DFT results

With rev-vdW-DF2, we obtain for CH₃C(CH₂)NH₂* on Pt(111) a shortest bond from adsorbate C to surface Pt of 2.08 Å, a shortest bond from adsorbate N to surface Pt of 2.12 Å, a longest C-C bond length within the adsorbate of 1.52 Å and a C-N bond length within the adsorbate of 1.49 Å.